Formula & Symmetry & Case & Method & Result \\
\hline
hexagonal Pt$_{5}$Mo & P$\bar{6}$2m, No. 189 & (10$\bar{1}$0) surface plane, 16.6 Å slab & DFT-r2SCAN & surface energy 2.07 J m-2 \\
trigonal GaYGe & P3m1, No. 156 & (11$\bar{2}$0) surface plane, 8.2 Å slab & DFT-HSE06 & D(E) averaged from about 0.2 eV below to about 0.2 eV above E$_{F}$ 0.353 states/eV per atom \\